First-principles data

According to PBEsol, W5AlTa4 (space group P4/mmm, #123) has an energy of formation of -0.03 eV/atom. According to HSE06, TaPt6Si4 (space group P-6m2) has a lowest optical phonon at the zone centre (negative if imaginary) of 16.83 cm⁻¹. According to r2SCAN+rVV10, alpha-vanadium(V) oxide (-3% (100) biaxial strain) has an energy relative to the unstrained cell of 10.67 meV/atom and a mean in-plane stress, positive in tension of -4.932 GPa. According to MACE-MPA-0 (machine-learned potential), Ta2Nb3 (space group Fmmm) (remark: without LO-TO splitting) has a top optical phonon of 172 cm-1. At the PBEsol on HSE06 bands + SOC level, 2H-molybdenum ditelluride (space group P6_3/mmc, #194) (remark: doubtful) shows an electron mobility at 300 K (mean over directions) of 147.8 cm²/(V s), an electron mobility at 300 K (in the basal plane) of 143.5 cm²/(V s), an electron mobility at 300 K (along c) of 156.4 cm²/(V s), an electron mobility at 300 K (in the strained plane, on average) of 143.5 cm²/(V s) and an electron mobility at 300 K (normal to the strained plane) of 156.4 cm²/(V s). According to GW (G0W0@PBEsol), NaC2Se2 (space group C2/m, #12) has a calculated smallest direct gap of 2.036 eV. According to vdW-DF3-opt1, B3N2P (space group I-4m2, #119) (remark: doubtful) has a hole mass (harmonic mean over directions) of 0.291 m_e. At the PBEsol level, TiCdBaSe4 (space group P4/nbm, #125) shows a static permittivity of 9.0. At the HSE06 level, Cd3ZnSe4 (space group R3m) (at 1 GPa) (remark: without LO-TO splitting) shows a top optical phonon of 227 cm-1. At the PBEsol level, half-Heusler titanium cobalt antimonide (+2.4% (001) biaxial strain) shows a calculated smallest direct gap of 1.646 eV. At the PBEsol level, MoVC (space group P21/m) (remark: without LO-TO splitting) shows a top optical phonon of 726 cm-1. According to PET-OMat-S (machine-learned potential), Bi2SnZn (space group I-42d, #122) (under uniaxial strain of +1.5% in the [001] direction) has a volume of 36.5 Å³/atom. According to HSE06, Zn3MgHg2S4Se2 (space group Pm, #6) has an energy of formation of -0.78 eV/atom. At the PBEsol+DMFT level, FePd3Mn4 (space group P4/mmm, #123) shows a largest lasting moment of a d shell in the paramagnet of 3.965 μB and a largest instantaneous moment of a d shell of 4.044 μB. According to HSE06, Sc2SnN3 (space group Immm) has a density of states within about 0.2 eV of the Fermi level of 0.145 states/eV per atom, a shear modulus (Hill average) of 100.3 GPa, a Young's modulus (Hill average) of 253.3 GPa, a Poisson's ratio (Hill average) of 0.263, a longitudinal speed of sound in a polycrystal of 7.409 km/s and a transverse speed of sound in a polycrystal of 4.203 km/s. According to PET-OMat-S (machine-learned potential), La6Sb2BiAs3 (space group C2) has a volume of 32.6 Å³/atom.